First-principles data

[PBEsol+D4] K2CaH3F (Immm): compression modulus = 26 GPa
[PET-MAD-S 1.6 (machine-learned potential)] Sr2PdPt (R3m): compression modulus = 31 GPa